Calculated properties

| Compound | Case | Method | Remark | Mean hop length along the easiest endless path [Å] |
|---|---|---|---|---|
| an extra O atom in amorphous W39Si23N38 | mean over cells | r2SCAN on a learned potential's geometries | a lower path may have been missed; a learned potential made the glass | 1.4 |
| added nitrogen atom in amorphous Ta50N32O18 | mean of the per-cell values | r2SCAN on a learned potential's geometries | an unconverged hop may be higher; exchange with the host's own atoms wasn't searched, and may be easier; a learned potential made the glass | 1.4 |
| an extra S atom in amorphous Ru50Ta50 | mean over cells | r2SCAN on a learned potential's geometries | the chain of hops may not join up in DFT; a learned potential made the glass | 1.4 |